the aqueous conversion of [Zr(C2H2O3)(OH)2(H2O)3] (distorted pentagonal bipyramidal, singlet, ligand bound by 1 alcohol O and 1 carboxyl O) to [Zr(C2H2O3)(OH)2(H2O)2] (octahedral, singlet, ligand bound by 1 alcohol O and 1 carboxyl O), balanced by liquid water; ligand, in any protonation state: glycolate by ωB97M-V/SMD//B3LYP-D4 with no outer waters (remark: not checked against measurements) → standard Gibbs energy change at 25 °C -9.6 kJ/mol